Formula & Space group & Theory & Remark & Result \\
\hline
cubic Nb3Sn (100)/SiO2 (100) [I-42d] interface & - & r²SCAN+rVV10 with HSE06 band edges & this method failed a lab check: a barrier's change between two metals on one substrate & φ_Bn 2.83 eV; φ_Bp 4.99 eV \\
tetragonal HfO2 (001)/tetragonal BaTiO3 (100) junction & - & r²SCAN+rVV10 with HSE06 band edges & - & ΔE_v (HfO2 relative to BaTiO3) -0.940 eV; ΔE_c (HfO2 relative to BaTiO3) 2.08 eV \\
cubic BaF2 (111)/cubic InP (111)B junction, coincidence cell 2 & - & r²SCAN+rVV10 with HSE06 band edges & - & ΔE_v (BaF2 relative to InP) -4.66 eV; ΔE_c (BaF2 relative to InP) 2.80 eV \\
rhombohedral Ba3V2O8 (0001) grown on hexagonal InGaO3 (0001) & - & r²SCAN+rVV10 & - & W_sep 0.246 J m-2; smallest cross-interface atomic separation 2.97 Å; interface dipole barrier 0.408 eV \\
cubic Cu15Si4 (110) grown on trigonal ZrS2 (0001) & - & r²SCAN+rVV10 & - & smallest cross-interface atomic separation 2.25 Å; interface dipole barrier -0.943 eV \\
TiNBr on Bi2Te2S & - & r²SCAN+rVV10 with HSE06 band edges & unreliable, as it has next to no gap; this method failed a lab check: barrier for holes & ΔE_v (Bi2Te2S relative to TiNBr) 1.21 eV \\
cubic TaN (100) grown on cubic TiN (100) & - & r²SCAN+rVV10 & - & W_sep 3.19 J m-2; smallest cross-interface atomic separation 2.15 Å; CPD 0.396 eV \\
tetragonal MgSb2O6 (100)/tetragonal Ba2SnO4 (001) junction & - & r²SCAN+rVV10 with HSE06 band edges & - & ΔE_v (MgSb2O6 relative to Ba2SnO4) -2.65 eV; ΔE_c (MgSb2O6 relative to Ba2SnO4) -3.80 eV \\
RuSn in contact with a-Al2O3 & - & r2SCAN & a learned potential made the glass & workfunction of the detached gate metal 4.41 eV; unrelaxed W_ad 0.255 J m-2 \\
monolayer ZrSSe stacked on monolayer PtTeS & - & r²SCAN+rVV10 with HSE06 band edges & this method failed a lab check: barrier for holes & ΔE_v (PtTeS relative to ZrSSe) -0.127 eV \\
hexagonal WS2 (0001)/tetragonal CaHCl (001) junction & - & r²SCAN+rVV10 with HSE06 band edges & - & ΔE_v (WS2 relative to CaHCl) 1.71 eV; ΔE_c (WS2 relative to CaHCl) -1.71 eV \\
cubic Ge (100)/tetragonal Cu2WS4 (001) junction & - & r²SCAN+rVV10 with HSE06 band edges & - & ΔE_v (Ge relative to Cu2WS4) 1.56 eV; ΔE_c (Ge relative to Cu2WS4) -0.0673 eV \\
orthorhombic Cu2MgSiSe4 (110) grown on trigonal HfS2 (0001) & - & r²SCAN+rVV10 & - & W_sep 0.235 J m-2; smallest cross-interface atomic separation 2.63 Å; interface dipole barrier -0.0950 eV \\
monolayer ScOBr stacked on monolayer InSe & - & r²SCAN+rVV10 with HSE06 band edges & - & ΔE_c (ScOBr relative to InSe) 0.798 eV \\
P63/mmc PtSn(10-11) on Im-3m V(110), fit 4 & - & r²SCAN+rVV10 & - & W_sep 3.86 J m-2; smallest cross-interface atomic separation 2.48 Å; CPD -0.192 eV \\
Cmcm ZrSi2(010) on I4/mcm Nb5Si3(110), fit 2 & - & r²SCAN+rVV10 & - & W_sep 4.13 J m-2; smallest cross-interface atomic separation 2.45 Å; CPD 1.38 eV \\
cubic CsPbCl3 (100) grown on tetragonal SmSF (001) & - & r²SCAN+rVV10 & - & W_sep 0.518 J m-2; smallest cross-interface atomic separation 2.72 Å; interface dipole barrier -1.84 eV \\
orthorhombic ZrSi2 (010) grown on hexagonal MoTe2 (0001) & - & r²SCAN+rVV10 & - & smallest cross-interface atomic separation 2.88 Å; interface dipole barrier -0.786 eV \\
Cmcm SrSn(010) on C2/c Bi2Se3O10(11-1) & - & r²SCAN+rVV10 & - & smallest cross-interface atomic separation 2.39 Å; interface dipole barrier -1.91 eV \\
trigonal TiTe2 (0001) grown on hexagonal Sr3GaN3 (0001) & - & r²SCAN+rVV10 & - & smallest cross-interface atomic separation 3.34 Å; interface dipole barrier 1.60 eV \\
hexagonal WC (10-10) grown on rhombohedral GeTe (11-20) & - & r²SCAN+rVV10 & - & smallest cross-interface atomic separation 2.00 Å; interface dipole barrier 0.796 eV \\
cubic CaF2 (111) grown on cubic CdF2 (111) & - & r²SCAN+rVV10 & - & W_sep 1.20 J m-2; smallest cross-interface atomic separation 2.34 Å; interface dipole barrier -0.307 eV \\
cubic Pt (111) grown on tetragonal CuAlS2 (101) & - & r²SCAN+rVV10 & - & smallest cross-interface atomic separation 2.25 Å; interface dipole barrier 0.582 eV \\
orthorhombic YGe (111) grown on cubic Si (110) & - & r²SCAN+rVV10 & - & smallest cross-interface atomic separation 2.47 Å; interface dipole barrier -1.39 eV \\
Sc4Cu2In5 & P2/m & r2SCAN & - & adhesion work on the Al(001) surface (r2SCAN meta-GGA) 1.32 J m-2; wetting ratio with the aluminum (001) surface calculated using the r²SCAN meta-GGA 0.617 \\
cubic Pt (111) grown on orthorhombic Sr2PdO3 (001), coincidence cell 2 & - & r²SCAN+rVV10 & - & smallest cross-interface atomic separation 2.25 Å; interface dipole barrier 2.88 eV \\
In (001)/GaTe monolayer contact & - & r²SCAN+rVV10 with HSE06 band edges & this method failed a lab check: a barrier's change between two contacts, against spectra & φ_Bn 0.477 eV; φ_Bp 1.65 eV \\
Zn8TeSe7 & P-4m2 & r2SCAN & - & shear modulus 29 GPa; E-modulus 76 GPa \\
orthorhombic SiB3 (010) grown on cubic AlSb (110) & - & r²SCAN+rVV10 & - & W_sep 2.06 J m-2; smallest cross-interface atomic separation 2.11 Å; interface dipole barrier 1.25 eV \\
trigonal SnS2 (0001)/tetragonal MgAs4 (100) junction & - & r²SCAN+rVV10 with HSE06 band edges & - & ΔE_v (SnS2 relative to MgAs4) -1.51 eV; ΔE_c (SnS2 relative to MgAs4) -0.627 eV \\
tetragonal Nb3Si (110) grown on cubic Rh (111) & - & r²SCAN+rVV10 & - & W_sep 5.91 J m-2; smallest cross-interface atomic separation 2.43 Å; CPD -0.714 eV \\
SiO2 (001) [P41212]/rhombohedral CaCN2 (01-12) junction & - & r²SCAN+rVV10 with HSE06 band edges & - & ΔE_v (SiO2 relative to CaCN2) -2.35 eV; ΔE_c (SiO2 relative to CaCN2) 0.352 eV \\